[HSE06] MgZn2SSe2 (space group I-4m2): E_form = -1.05 eV atom⁻¹
[RPA@PBEsol] CaNiMnGe₂ (space group I4̄m2) (remark: doubtful: it includes the strain energy of another functional's geometry): E_form = -0.45 eV atom⁻¹
[HSE06] Zr₂PdZn (space group P4/mmm) (remark: doubtful: it includes the strain energy of another functional's geometry): E_form = -0.47 eV atom⁻¹
[PET-MAD-S 1.6 (machine-learned potential)] L12 Cu3Ag (space group Pm-3m): E_form = 0.09 eV atom⁻¹
[HSE06] AlGa₃Se₄Te₂ (space group Cm): E_form = -0.65 eV atom⁻¹
[rVV10] Li₂PbGeTeS₂Se (space group Cm) (remark: doubtful: it includes the strain energy of another functional's geometry): E_form = -0.75 eV atom⁻¹
[MS2] ZrPtPb (space group F4̄3m): E_form = -0.80 eV atom⁻¹
[SevenNet-l3i5 (machine-learned potential)] Rb₅KSOTe (space group P4mm): E_form = -0.96 eV atom⁻¹
[HSE06] CaAl2Se4 (space group I-4): E_form = -1.33 eV atom⁻¹
[PBEsol] LaPd₅Sn₂ (space group I4/mmm): E_form = -0.56 eV atom⁻¹
[PET-OMat-S (machine-learned potential)] Mg₃ZnSe₄ (space group P4̄3m): E_form = -1.11 eV atom⁻¹
[LDA] HfRuCoSi (space group F-43m): E_form = -0.66 eV atom⁻¹
[LDA] BaMgGaSn₂ (space group I4̄m2) (remark: doubtful: it includes the strain energy of another functional's geometry): E_form = -0.46 eV atom⁻¹
[r²SCAN+rVV10] Nb₅VN₃ (space group Cm) (remark: doubtful: it includes the strain energy of another functional's geometry): E_form = -1.11 eV atom⁻¹
[rev-vdW-DF2] Zr₆InZn (space group Pm3̄): E_form = -0.19 eV atom⁻¹
[r²SCAN] Fe₄CoNiB₄ (space group C2/m): E_form = -0.18 eV atom⁻¹
[r²SCAN] LaYCN₂O₂ (space group P3m1): E_form = -2.41 eV atom⁻¹
[PET-OMat-S (machine-learned potential)] Mg₂HgZn₂Te₅ (space group R3m): E_form = -0.56 eV atom⁻¹
[PBEsol] BAl4As5 (space group I-4): E_form = -0.29 eV atom⁻¹
[LDA] Cs₃KAuCl₃ (space group P4/mmm): E_form = -1.60 eV atom⁻¹
[PET-MAD-S 1.6 (machine-learned potential)] Au₂B₂STe₂Se (space group C2): E_form = 0.04 eV atom⁻¹
[PBEsol] NbTiCN (space group R3m): E_form = -1.21 eV atom⁻¹
[PBEsol] Ca2La4Pd3Pt3 (space group I4/mmm): E_form = -0.83 eV atom⁻¹
[HSE06] YZrZn₂ (space group Amm2): E_form = -0.21 eV atom⁻¹